First-principles data

- LiZnN (lithium zinc nitride) (space group F4̄3m), +0.8% (110) biaxial strain: PBE+D3 lowest zone-center optical phonon frequency (negative if imaginary) 345.6 cm⁻¹
- tetragonal zircon VBiO₄: PBEsol lowest zone-center optical phonon frequency (negative if imaginary) 71.05 cm⁻¹, mean clamped-ion dielectric constant 5.821, mean long-wavelength refractive index 2.413, birefringence (n_e − n_o) 0.367 [experiment: VBiO4 (phase not stated): refractive index = 2.45 (single crystal, at 670 nm, mean refractive index)]